Cr (110)/TiB (101)
functional: r²SCAN+rVV10
work of separation: 3.93 J/m²
work of adhesion (at most twice the metal's surface energy): 3.93 J/m²
contact angle: 75 degrees
spacing: 1.79 Å